compound; space group; case; functional; cubic anharmonic force as a percentage of the harmonic force at classical thermal displacements; percent of heat-carrying phonon scattering due to four-phonon processes; wave-like tunneling share of κL in percent
Ca₂Sr₂P₂O; I4/mmm, no. 139; absolute temperature 600 K; DFT-r2SCAN; 21; 15; 13